{"compound": "SrMn2P2", "space_group": "I4/mmm", "method": "DFT (r2SCAN)", "3d-projected electron count per Mn site in the occupied bands": 5.6, "DOS-weighted average of E − E_VBM over occupied Mn 3d states [eV]": -3.09, "3p-projected electron count per P site in the occupied bands": 4.5, "DOS-weighted average of E − E_VBM over occupied P 3p states [eV]": -3.26}
{"compound": "BaCrAsO6", "space_group": "P312", "method": "r²SCAN+U", "4p-projected electron count per As site in the occupied bands": 1.1, "DOS-weighted average of E − E_VBM over occupied As 4p states [eV]": -5.41, "2p-projected electron count per O site in the occupied bands": 4.9, "DOS-weighted average of E − E_VBM over occupied O 2p states [eV]": -2.69}
{"compound": "Sc3Hf5As8", "space_group": "R-3m", "method": "DFT (r2SCAN)", "3d-projected electron count per Sc site in the occupied bands": 1.9, "band center ε_3d − EF of occupied Sc states [eV]": -3.22, "5d-projected electron count per Hf site in the occupied bands": 3.0, "4s-projected electron count per As site in the occupied bands": 1.5, "band center ε_4s − EF of occupied As states [eV]": -12.00, "4p-projected electron count per As site in the occupied bands": 3.9}
{"compound": "CuPdTe2", "space_group": "C2/m, #12", "method": "DFT (r2SCAN)", "5p-projected electron count per Te site in the occupied bands": 4.3, "band center ε_5p − EF of occupied Te states [eV]": -3.37}
{"compound": "PdPt5Zn2", "space_group": "Pbam, #55", "method": "DFT (r2SCAN)", "4d-projected electron count per Pd site in the occupied bands": 9.3, "band center ε_4d − EF of occupied Pd states [eV]": -2.98, "5d-projected electron count per Pt site in the occupied bands": 9.1, "band center ε_5d − EF of occupied Pt states [eV]": -3.28, "3d-projected electron count per Zn site in the occupied bands": 10, "band center ε_3d − EF of occupied Zn states [eV]": -7.15}
{"compound": "HfGa", "space_group": "I41/amd, #141", "method": "DFT (r2SCAN)", "5d-projected electron count per Hf site in the occupied bands": 3.0, "band center ε_5d − EF of occupied Hf states [eV]": -1.84, "4s-projected electron count per Ga site in the occupied bands": 1.0, "band center ε_4s − EF of occupied Ga states [eV]": -6.97, "4p-projected electron count per Ga site in the occupied bands": 2.4, "band center ε_4p − EF of occupied Ga states [eV]": -2.81}
{"compound": "La2Rh2Ag", "space_group": "Immm", "method": "DFT (r2SCAN)", "5d-projected electron count per La site in the occupied bands": 2.1, "band center ε_5d − EF of occupied La states [eV]": -2.46, "4f-projected electron count per La site in the occupied bands": 0.2, "band center ε_4f − EF of occupied La states [eV]": -2.04, "4d-projected electron count per Rh site in the occupied bands": 8.4, "band center ε_4d − EF of occupied Rh states [eV]": -2.27}
{"compound": "Ca2[B3O4(OH)4]Cl", "space_group": "P21/c, #14", "method": "DFT (r2SCAN)", "1s-projected electron count per H site in the occupied bands": 0.3, "DOS-weighted average of E − E_VBM over occupied H 1s states [eV]": -6.19, "2p-projected electron count per B site in the occupied bands": 1.1, "DOS-weighted average of E − E_VBM over occupied B 2p states [eV]": -5.07, "2p-projected electron count per O site in the occupied bands": 5.0, "DOS-weighted average of E − E_VBM over occupied O 2p states [eV]": -2.92}
{"compound": "C14H8N6S2", "space_group": "P-1, #2", "method": "r²SCAN+rVV10", "3p-projected electron count per S site in the occupied bands": 3.2, "DOS-weighted average of E − E_VBM over occupied S 3p states [eV]": -3.91}
{"compound": "TiVCo", "space_group": "Amm2", "method": "DFT (r2SCAN)", "3d-projected electron count per Ti site in the occupied bands": 2.9, "band center ε_3d − EF of occupied Ti states [eV]": -1.66, "3d-projected electron count per V site in the occupied bands": 4.0, "band center ε_3d − EF of occupied V states [eV]": -1.78, "3d-projected electron count per Co site in the occupied bands": 7.9, "band center ε_3d − EF of occupied Co states [eV]": -2.27}
{"compound": "BaAg6Sb2", "space_group": "P4/mmm", "method": "DFT (r2SCAN)", "5p-projected electron count per Sb site in the occupied bands": 4.2, "band center ε_5p − EF of occupied Sb states [eV]": -2.63}
{"compound": "V8Ga2Al", "space_group": "C2/m, #12", "method": "DFT (r2SCAN)", "3p-projected electron count per Al site in the occupied bands": 2.5, "band center ε_3p − EF of occupied Al states [eV]": -2.83}
{"compound": "La6P5F", "space_group": "C2/m", "method": "r²SCAN+rVV10", "5d-projected electron count per La site in the occupied bands": 1.9, "band center ε_5d − EF of occupied La states [eV]": -2.90, "4f-projected electron count per La site in the occupied bands": 0.2, "band center ε_4f − EF of occupied La states [eV]": -2.14, "3p-projected electron count per P site in the occupied bands": 3.8, "band center ε_3p − EF of occupied P states [eV]": -2.49}
{"compound": "Zr2NbGe6", "space_group": "C222, #21", "method": "DFT (r2SCAN)", "4d-projected electron count per Zr site in the occupied bands": 3.2, "band center ε_4d − EF of occupied Zr states [eV]": -2.18, "4d-projected electron count per Nb site in the occupied bands": 4.4, "band center ε_4d − EF of occupied Nb states [eV]": -2.11, "4s-projected electron count per Ge site in the occupied bands": 1.4, "band center ε_4s − EF of occupied Ge states [eV]": -8.26}
{"compound": "Sr2IrAgN", "space_group": "P4/mmm, #123", "method": "DFT (r2SCAN)", "5d-projected electron count per Ir site in the occupied bands": 7.8, "band center ε_5d − EF of occupied Ir states [eV]": -2.90, "4d-projected electron count per Ag site in the occupied bands": 9.9, "band center ε_4d − EF of occupied Ag states [eV]": -5.00, "2p-projected electron count per N site in the occupied bands": 4.3, "band center ε_2p − EF of occupied N states [eV]": -5.06}
{"compound": "HfZr3Rh4", "space_group": "P4/mmm, #123", "method": "DFT (r2SCAN)", "5d-projected electron count per Hf site in the occupied bands": 2.8, "band center ε_5d − EF of occupied Hf states [eV]": -3.37, "4d-projected electron count per Zr site in the occupied bands": 2.9, "band center ε_4d − EF of occupied Zr states [eV]": -3.00, "4d-projected electron count per Rh site in the occupied bands": 8.3, "band center ε_4d − EF of occupied Rh states [eV]": -3.30}
{"compound": "Ba4In2N", "space_group": "I41/amd, #141", "method": "DFT (r2SCAN)", "2p-projected electron count per N site in the occupied bands": 4.7, "band center ε_2p − EF of occupied N states [eV]": -1.58}
{"compound": "C28H32Br2CuN8O2", "space_group": "P-1, #2", "method": "r²SCAN+rVV10", "2p-projected electron count per N site in the occupied bands": 3.3, "DOS-weighted average of E − E_VBM over occupied N 2p states [eV]": -5.27, "1s-projected electron count per H site in the occupied bands": 0.6, "DOS-weighted average of E − E_VBM over occupied H 1s states [eV]": -6.26, "3d-projected electron count per Cu site in the occupied bands": 9.3, "DOS-weighted average of E − E_VBM over occupied Cu 3d states [eV]": -1.87}
{"compound": "YCuIn", "space_group": "Pmma, #51", "method": "DFT (r2SCAN)", "5p-projected electron count per In site in the occupied bands": 2.4, "band center ε_5p − EF of occupied In states [eV]": -2.54}
{"compound": "NbFe2Pt3", "space_group": "P4/mmm, #123", "method": "DFT (r2SCAN)", "4d-projected electron count per Nb site in the occupied bands": 4.2, "band center ε_4d − EF of occupied Nb states [eV]": -2.71, "3d-projected electron count per Fe site in the occupied bands": 6.5, "band center ε_3d − EF of occupied Fe states [eV]": -3.39, "5d-projected electron count per Pt site in the occupied bands": 9.0, "band center ε_5d − EF of occupied Pt states [eV]": -3.97}
{"compound": "RhGeTe", "space_group": "Pbca, #61", "method": "DFT (r2SCAN)", "5s-projected electron count per Te site in the occupied bands": 1.7, "DOS-weighted average of E − E_VBM over occupied Te 5s states [eV]": -11.53, "5p-projected electron count per Te site in the occupied bands": 4.0, "DOS-weighted average of E − E_VBM over occupied Te 5p states [eV]": -3.28}
{"compound": "La7Rh4Ir", "space_group": "Cm, #8", "method": "DFT (r2SCAN)", "5d-projected electron count per Ir site in the occupied bands": 8.0, "band center ε_5d − EF of occupied Ir states [eV]": -2.70}
{"compound": "NiRh5", "space_group": "Pmmm, #47", "method": "DFT (r2SCAN)", "3d-projected electron count per Ni site in the occupied bands": 8.7, "band center ε_3d − EF of occupied Ni states [eV]": -2.19, "4d-projected electron count per Rh site in the occupied bands": 8.2, "band center ε_4d − EF of occupied Rh states [eV]": -3.13}
{"compound": "HfTaC2", "space_group": "R-3m, #166", "method": "DFT (r2SCAN)", "5d-projected electron count per Hf site in the occupied bands": 2.8, "5d-projected electron count per Ta site in the occupied bands": 3.6, "2p-projected electron count per C site in the occupied bands": 3.4, "band center ε_2p − EF of occupied C states [eV]": -4.19}
{"compound": "Rb2K5O2Br3", "space_group": "I4/mmm, #139", "method": "r²SCAN+rVV10", "4p-projected electron count per Rb site in the occupied bands": 6.0, "DOS-weighted average of E − E_VBM over occupied Rb 4p states [eV]": -11.91, "3p-projected electron count per K site in the occupied bands": 6.0, "DOS-weighted average of E − E_VBM over occupied K 3p states [eV]": -13.94, "2p-projected electron count per O site in the occupied bands": 5.4, "DOS-weighted average of E − E_VBM over occupied O 2p states [eV]": -0.49}
{"compound": "Rb2GaAlS4", "space_group": "Fddd, #70", "method": "r²SCAN+rVV10", "4p-projected electron count per Rb site in the occupied bands": 6.0, "DOS-weighted average of E − E_VBM over occupied Rb 4p states [eV]": -10.18, "4s-projected electron count per Ga site in the occupied bands": 0.9, "DOS-weighted average of E − E_VBM over occupied Ga 4s states [eV]": -7.11, "4p-projected electron count per Ga site in the occupied bands": 1.7, "3p-projected electron count per Al site in the occupied bands": 1.7}
{"compound": "CuAlAsO", "space_group": "P4/nmm, #129", "method": "DFT (r2SCAN)", "4p-projected electron count per As site in the occupied bands": 3.8, "band center ε_4p − EF of occupied As states [eV]": -3.18, "2p-projected electron count per O site in the occupied bands": 5.1, "band center ε_2p − EF of occupied O states [eV]": -6.82}
{"compound": "Ti2Pd2Cu2InGa", "space_group": "P-4m2", "method": "DFT (r2SCAN)", "4p-projected electron count per Ga site in the occupied bands": 2.8, "band center ε_4p − EF of occupied Ga states [eV]": -3.33}
{"compound": "ZrCu2", "space_group": "Cmcm", "method": "DFT (r2SCAN)", "4d-projected electron count per Zr site in the occupied bands": 3.4, "band center ε_4d − EF of occupied Zr states [eV]": -2.45, "3d-projected electron count per Cu site in the occupied bands": 9.7, "band center ε_3d − EF of occupied Cu states [eV]": -3.63}
{"compound": "K2TlSbI6", "space_group": "R3, #146", "method": "r²SCAN+rVV10", "3p-projected electron count per K site in the occupied bands": 6.0, "DOS-weighted average of E − E_VBM over occupied K 3p states [eV]": -13.67, "6s-projected electron count per Tl site in the occupied bands": 1.9, "DOS-weighted average of E − E_VBM over occupied Tl 6s states [eV]": -4.57, "6p-projected electron count per Tl site in the occupied bands": 1.0, "5s-projected electron count per Sb site in the occupied bands": 2.0}
{"compound": "Zn5GaAl2", "space_group": "Pbam", "method": "DFT (r2SCAN)", "3d-projected electron count per Zn site in the occupied bands": 10, "band center ε_3d − EF of occupied Zn states [eV]": -7.95, "4s-projected electron count per Ga site in the occupied bands": 1.4, "band center ε_4s − EF of occupied Ga states [eV]": -6.45, "4p-projected electron count per Ga site in the occupied bands": 2.8, "band center ε_4p − EF of occupied Ga states [eV]": -4.46}
{"compound": "La3Ru2In2", "space_group": "Pnma, #62", "method": "DFT (r2SCAN)", "5s-projected electron count per In site in the occupied bands": 1.1, "band center ε_5s − EF of occupied In states [eV]": -5.62, "5p-projected electron count per In site in the occupied bands": 2.0, "band center ε_5p − EF of occupied In states [eV]": -1.86}